Simulation summary

Al₂IrLi [Fm-3m], cell and coordinates from the r²SCAN meta-GGA by r²SCAN + Boltzmann transport with a constant mean free path (remark: this method missed its lab check) → apparent carrier density 1/(e·abs(⟨RH⟩)) at 295 K 14.0 ×10²² cm⁻³, 295 K Hall mobility per nm of MFP 0.529 cm²/Vs
Nb₅Ge₃ [I4/mcm], cell and coordinates from the r²SCAN meta-GGA by r²SCAN + Boltzmann transport with a constant mean free path (remark: this method missed its lab check; the bands' parts of the mean Hall coefficient nearly cancel, so unequal scattering could change even its sign) → apparent carrier density 1/(e·abs(⟨RH⟩)) at 295 K 1.53 ×10²² cm⁻³, 295 K Hall mobility per nm of MFP 1.86 cm²/Vs
GaRh₅Sc₂B₂ [P4/mbm], cell and coordinates from the r²SCAN meta-GGA by HSE06 + Boltzmann transport with a constant mean free path (remark: the same calculation in r2SCAN missed its lab check; so anisotropic that a polycrystal's value can lie far from the mean) → apparent carrier density 1/(e·abs(⟨RH⟩)) at 295 K 0.495 ×10²² cm⁻³, 295 K Hall mobility per nm of MFP 4.01 cm²/Vs
B2 CdAg, cell and coordinates from the r²SCAN meta-GGA by HSE06 + Boltzmann transport with a constant mean free path (remark: the same calculation in r2SCAN missed its lab check; the lattice has imaginary phonons at 295 K in one or more functionals; the mean Hall coefficient's sign depends on the scattering that is assumed) → apparent carrier density 1/(e·abs(⟨RH⟩)) at 295 K 11.2 ×10²² cm⁻³, 295 K Hall mobility per nm of MFP 0.609 cm²/Vs
Bi₂Pd₂Ba [P2₁/m], crystal structure from r2SCAN, cell edges b, a, c in order of increasing length by r²SCAN with spin–orbit coupling + Boltzmann transport with a constant mean free path (remark: the same calculation in r2SCAN missed its lab check; without dispersion, so weakly bound layers or chains may lie too far apart; so anisotropic that a polycrystal's value can lie far from the mean) → apparent carrier density 1/(e·abs(⟨RH⟩)) at 295 K 3.47 ×10²² cm⁻³, 295 K Hall mobility per nm of MFP 0.754 cm²/Vs
Hg₂Cs [Imma], crystal structure from r²SCAN, cell edges a, b, c in order of increasing length by LAK + Boltzmann transport with a constant mean free path (remark: the same calculation in r2SCAN missed its lab check) → apparent carrier density 1/(e·abs(⟨RH⟩)) at 295 K 2.67 ×10²² cm⁻³, 295 K Hall mobility per nm of MFP 0.835 cm²/Vs
Pd₂As [Cmc2₁], at the r2SCAN equilibrium geometry, lattice constants ordered a < c < b by PBEsol + Boltzmann transport with a constant mean free path (remark: the same calculation in r2SCAN missed its lab check) → apparent carrier density 1/(e·abs(⟨RH⟩)) at 295 K 3.20 ×10²² cm⁻³, 295 K Hall mobility per nm of MFP 0.775 cm²/Vs
AlTiCu₂ [Fm-3m], cell and coordinates from the r²SCAN meta-GGA by LAK + Boltzmann transport with a constant mean free path (remark: the same calculation in r2SCAN missed its lab check) → apparent carrier density 1/(e·abs(⟨RH⟩)) at 295 K 3.24 ×10²² cm⁻³, 295 K Hall mobility per nm of MFP 1.67 cm²/Vs
C14 Os₂Y, cell and coordinates from the r²SCAN meta-GGA by r²SCAN with spin–orbit coupling + Boltzmann transport with a constant mean free path (remark: the same calculation in r2SCAN missed its lab check) → apparent carrier density 1/(e·abs(⟨RH⟩)) at 295 K 6.67 ×10²² cm⁻³, 295 K Hall mobility per nm of MFP 0.721 cm²/Vs
K4Au7Ge2 [R-3m], r2SCAN structure by r²SCAN + Boltzmann transport with a constant mean free path (remark: this method missed its lab check) → apparent carrier density 1/(e·abs(⟨RH⟩)) at 295 K 0.620 ×10²² cm⁻³, 295 K Hall mobility per nm of MFP 2.37 cm²/Vs
inverse perovskite InSc₃C, cell and coordinates from the r²SCAN meta-GGA by r²SCAN with spin–orbit coupling + Boltzmann transport with a constant mean free path (remark: the same calculation in r2SCAN missed its lab check; its Fermi surface is small, so slight doping could change this greatly) → apparent carrier density 1/(e·abs(⟨RH⟩)) at 295 K 0.0398 ×10²² cm⁻³, 295 K Hall mobility per nm of MFP 6.55 cm²/Vs
AuCa [Cmcm], at the r2SCAN equilibrium geometry, lattice constants ordered a < c < b by r²SCAN + Boltzmann transport with a constant mean free path (remark: this method missed its lab check) → apparent carrier density 1/(e·abs(⟨RH⟩)) at 295 K 11.2 ×10²² cm⁻³, 295 K Hall mobility per nm of MFP 0.397 cm²/Vs
In₈IrLa₂ [P4/mmm], cell and coordinates from the r²SCAN meta-GGA by r²SCAN with spin–orbit coupling + Boltzmann transport with a constant mean free path (remark: the same calculation in r2SCAN missed its lab check; so anisotropic that a polycrystal's value can lie far from the mean) → apparent carrier density 1/(e·abs(⟨RH⟩)) at 295 K 1.70 ×10²² cm⁻³, 295 K Hall mobility per nm of MFP 1.94 cm²/Vs
marcasite-type cobalt diantimonide, r2SCAN cell and atomic positions, with b > a > c by r²SCAN with spin–orbit coupling + Boltzmann transport with a constant mean free path (remark: the same calculation in r2SCAN missed its lab check; so anisotropic that a polycrystal's value can lie far from the mean) → apparent carrier density 1/(e·abs(⟨RH⟩)) at 295 K 0.800 ×10²² cm⁻³, 295 K Hall mobility per nm of MFP 2.88 cm²/Vs
copper disulphide [Pnnm], r2SCAN cell and atomic positions, with b > a > c by PBEsol + Boltzmann transport with a constant mean free path (remark: the same calculation in r2SCAN missed its lab check) → apparent carrier density 1/(e·abs(⟨RH⟩)) at 295 K 3.68 ×10²² cm⁻³, 295 K Hall mobility per nm of MFP 1.39 cm²/Vs
IrSc₂ [Fd-3m], cell and coordinates from the r²SCAN meta-GGA by LAK + Boltzmann transport with a constant mean free path (remark: the same calculation in r2SCAN missed its lab check) → apparent carrier density 1/(e·abs(⟨RH⟩)) at 295 K 2.24 ×10²² cm⁻³, 295 K Hall mobility per nm of MFP 0.957 cm²/Vs
CrBa₃N₃ [P6₃/m], cell and coordinates from the r²SCAN meta-GGA by r²SCAN + Boltzmann transport with a constant mean free path (remark: this method missed its lab check; the structure isn't fully relaxed; so anisotropic that a polycrystal's value can lie far from the mean; numerically unsure, as it hardly conducts in one direction) → apparent carrier density 1/(e·abs(⟨RH⟩)) at 295 K 0.0381 ×10²² cm⁻³
NaGe₆As₆ [C2/m], r2SCAN-optimized geometry with lattice parameters b < c < a by HSE06 + Boltzmann transport with a constant mean free path (remark: the same calculation in r2SCAN missed its lab check; so anisotropic that a polycrystal's value can lie far from the mean) → apparent carrier density 1/(e·abs(⟨RH⟩)) at 295 K 0.584 ×10²² cm⁻³, 295 K Hall mobility per nm of MFP 2.91 cm²/Vs
Nb₂Se [C2/m], r2SCAN-optimized geometry with lattice parameters b < c < a by LAK + Boltzmann transport with a constant mean free path (remark: the same calculation in r2SCAN missed its lab check) → apparent carrier density 1/(e·abs(⟨RH⟩)) at 295 K 0.965 ×10²² cm⁻³, 295 K Hall mobility per nm of MFP 2.51 cm²/Vs
NiHfP [Pnma], crystal structure from r2SCAN, cell edges b, a, c in order of increasing length by PBEsol + Boltzmann transport with a constant mean free path (remark: the same calculation in r2SCAN missed its lab check) → apparent carrier density 1/(e·abs(⟨RH⟩)) at 295 K 5.08 ×10²² cm⁻³, 295 K Hall mobility per nm of MFP 0.598 cm²/Vs
CdCoLa₄ [F-43m], cell and coordinates from the r²SCAN meta-GGA by r²SCAN + Boltzmann transport with a constant mean free path (remark: this method missed its lab check) → apparent carrier density 1/(e·abs(⟨RH⟩)) at 295 K 0.513 ×10²² cm⁻³, 295 K Hall mobility per nm of MFP 2.75 cm²/Vs
CaZn2 [P63/mmc], r2SCAN structure by PBEsol + Boltzmann transport with a constant mean free path (remark: the same calculation in r2SCAN missed its lab check) → apparent carrier density 1/(e·abs(⟨RH⟩)) at 295 K 2.72 ×10²² cm⁻³, 295 K Hall mobility per nm of MFP 1.59 cm²/Vs
CaAu2Ge2 [I4/mmm], r2SCAN structure by r²SCAN + Boltzmann transport with a constant mean free path (remark: this method missed its lab check; the bands' parts of the mean Hall coefficient nearly cancel, so unequal scattering could change even its sign) → apparent carrier density 1/(e·abs(⟨RH⟩)) at 295 K 7.75 ×10²² cm⁻³, 295 K Hall mobility per nm of MFP 0.562 cm²/Vs
InLa₃C [Pm-3m], cell and coordinates from the r²SCAN meta-GGA by HSE06 + Boltzmann transport with a constant mean free path (remark: the same calculation in r2SCAN missed its lab check) → apparent carrier density 1/(e·abs(⟨RH⟩)) at 295 K 1.08 ×10²² cm⁻³, 295 K Hall mobility per nm of MFP 1.09 cm²/Vs
WNiP [P-62m], r2SCAN structure by LAK + Boltzmann transport with a constant mean free path (remark: the same calculation in r2SCAN missed its lab check) → apparent carrier density 1/(e·abs(⟨RH⟩)) at 295 K 1.42 ×10²² cm⁻³, 295 K Hall mobility per nm of MFP 2.79 cm²/Vs
Pd₁₆S₇ [I-43m], cell and coordinates from the r²SCAN meta-GGA by HSE06 + Boltzmann transport with a constant mean free path (remark: the same calculation in r2SCAN missed its lab check) → apparent carrier density 1/(e·abs(⟨RH⟩)) at 295 K 2.35 ×10²² cm⁻³, 295 K Hall mobility per nm of MFP 0.874 cm²/Vs
Pd₂SrSi₂ [I4/mmm], cell and coordinates from the r²SCAN meta-GGA by PBEsol + Boltzmann transport with a constant mean free path (remark: the same calculation in r2SCAN missed its lab check) → apparent carrier density 1/(e·abs(⟨RH⟩)) at 295 K 17.3 ×10²² cm⁻³, 295 K Hall mobility per nm of MFP 0.329 cm²/Vs
MgCo6Ge6 [P6/mmm], r2SCAN structure by PBEsol + Boltzmann transport with a constant mean free path (remark: the same calculation in r2SCAN missed its lab check; so anisotropic that a polycrystal's value can lie far from the mean) → apparent carrier density 1/(e·abs(⟨RH⟩)) at 295 K 3.44 ×10²² cm⁻³, 295 K Hall mobility per nm of MFP 1.07 cm²/Vs
Ni₄CaB [P6/mmm], cell and coordinates from the r²SCAN meta-GGA by PBEsol + Boltzmann transport with a constant mean free path (remark: the same calculation in r2SCAN missed its lab check) → apparent carrier density 1/(e·abs(⟨RH⟩)) at 295 K 5.60 ×10²² cm⁻³, 295 K Hall mobility per nm of MFP 0.650 cm²/Vs
TlAuSb [Pna2₁], r2SCAN cell and atomic positions, with b > a > c by r²SCAN + Boltzmann transport with a constant mean free path (remark: this method missed its lab check; without dispersion, so weakly bound layers or chains may lie too far apart; the bands' parts of the mean Hall coefficient nearly cancel, so unequal scattering could change even its sign; so anisotropic that a polycrystal's value can lie far from the mean) → apparent carrier density 1/(e·abs(⟨RH⟩)) at 295 K 0.322 ×10²² cm⁻³, 295 K Hall mobility per nm of MFP 2.90 cm²/Vs
silver(I) orthoborate [R32], cell and coordinates from the r²SCAN meta-GGA by HSE06 + Boltzmann transport with a constant mean free path (remark: the same calculation in r2SCAN missed its lab check; its Fermi surface is small, so slight doping could change this greatly; the lattice has imaginary phonons at 295 K in one or more functionals) → apparent carrier density 1/(e·abs(⟨RH⟩)) at 295 K 0.00499 ×10²² cm⁻³, 295 K Hall mobility per nm of MFP 10.3 cm²/Vs
BiY₂O₂ [I4/mmm], cell and coordinates from the r²SCAN meta-GGA by PBEsol + Boltzmann transport with a constant mean free path (remark: the same calculation in r2SCAN missed its lab check; may not be converged; so anisotropic that a polycrystal's value can lie far from the mean; numerically unsure, as it hardly conducts in one direction) → apparent carrier density 1/(e·abs(⟨RH⟩)) at 295 K 1.80 ×10²² cm⁻³